Hf3 S8 Ti1 in R-3m; HSE06+D3; computed Eg (direct) 1.405 eV
Cr1 F3 O1 in P4_1, neutral V_O center, 40-atom supercell; PBEsol; computed widest band gap in the vicinity of the Fermi level 0.318 eV; computed energy separation between the highest filled and lowest empty states 0.318 eV
Ca3 Si4 Zn2 in C2/m, (010) surface plane, thickness t = 4.1 Å; r2SCAN; specific surface energy 1.03 J/m^2
Ba2IrZnN in P4/mmm; PBEsol; compression modulus 66 GPa
Ru1 Sc2 Sn1, (110)-oriented film, ≈9-Å-thick layer, indices in the ordered crystal's lattice basis; PBEsol; lattice parameter a 4.534 Å; lattice parameter b 7.436 Å; average nearest-neighbour interatomic distance 2.777 Å; distance between the outermost atomic planes 7.080 Å
Mn1 Ni3 in P6_3/mmc, (0001) surface plane, thickness t = 4.0 Å; r2SCAN; work function 4.57 eV
Hf2InN in R3m, (11-20) surface, 9.6 Å film; r2SCAN; work function 3.45 eV
Ag1 Ni8 Y3 in R3m, Sr_Y center (next to 12 Ni and 4 Y), 1/9 substitution; r2SCAN; average DOS within approximately ±0.4 eV of the Fermi level 0.798 states/eV per atom